Computed values

Q: What does PBEsol on HSE06 geometries give for the bismuth–vacancy pair in c-Si (charge -1, spin 1, about C3v symmetry, nucleus: Bi with 3 Si at 2.71 Å, part of the defect, 3.27 Å from the atom with the most spin) (remark: rough, as it's sensitive to the k-mesh; the isotropic part lacks core polarization)?
A: The isotropic ²⁰⁹Bi hyperfine coupling a is 7.97 MHz and the anisotropic ²⁰⁹Bi hyperfine constant b (A∥ = a + 2b) is 2.81 MHz.

Q: What does PBEsol on HSE06 geometries give for bismuth incorporated on the silicon sublattice in alpha-quartz SiO2 (charge 0, spin 1/2, about C1 symmetry, nucleus: Bi with 4 O at 2.02 to 2.11 Å, part of the defect, 2.11 Å from the atom with the most spin) (remark: the isotropic part lacks core polarization)?
A: The isotropic ²⁰⁹Bi hyperfine coupling a is 19705 MHz and the anisotropic ²⁰⁹Bi hyperfine constant b (A∥ = a + 2b) is -35.1 MHz.

Q: What does HSE06 give for bismuth incorporated on the lanthanum sublattice in hexagonal La2O3 (charge +1, spin 1/2, about C3v symmetry, nucleus: Bi with 4 O at 2.13 to 2.14 Å, part of the defect, 2.13 Å from the atom with the most spin) (remark: this charge is never the stable one; the isotropic part lacks core polarization)?
A: The isotropic ²⁰⁹Bi hyperfine coupling a is 16694 MHz and the anisotropic ²⁰⁹Bi hyperfine constant b (A∥ = a + 2b) is 161 MHz.

Q: What does PBEsol on HSE06 geometries give for bismuth incorporated on the silicon sublattice in sinoite (Si2N2O) (charge 0, spin 1/2, about C1 symmetry, nucleus: Bi with 1 O at 2.10 Å and 3 N at 2.10 to 2.12 Å, part of the defect, 2.1 Å from the atom with the most spin) (remark: the isotropic part lacks core polarization)?
A: The isotropic ²⁰⁹Bi hyperfine coupling a is 17572 MHz and the anisotropic ²⁰⁹Bi hyperfine constant b (A∥ = a + 2b) is 54.0 MHz.